Computed values

We ran r2SCAN on Ar at an interstitial site in Ti2AlC [P63/mmc, no. 194] (in a 1 bar argon atmosphere, barring compound formation) (remark: not checked against measurements) and found that its common logarithm of the equilibrium Ar-to-host atom ratio in solid solution at 100 °C is -86.3, its common logarithm of the equilibrium Ar-to-host atom ratio in solid solution at 400 °C is -51.2 and its common logarithm of the equilibrium Ar-to-host atom ratio in solid solution at 800 °C is -34.8.